Computed values

BiAlO3 in R3, no. 146
functional: DFT-PBEsol
calculated electronic band gap: 2.4 eV